- Sr6Mg2N in Fm-3m, cubic, neutral Sr vacancy defect (v(Sr)), 36-atom cell: r2SCAN mean outward displacement of first-shell atoms from the defect site 0.227 Å, maximum host-atom displacement 0.274 Å
- NbCo3 in P3m1, trigonal, neutral Co vacancy defect (v(Co)) (site 5 of 5), 36-atom cell: PBEsol (remark: not the ground state) mean outward displacement of first-shell atoms from the defect site 0.005 Å, maximum host-atom displacement 0.102 Å